Y4CNS2 in #10 by BEEF-vdW -> volume per atom 18.4 Å³/atom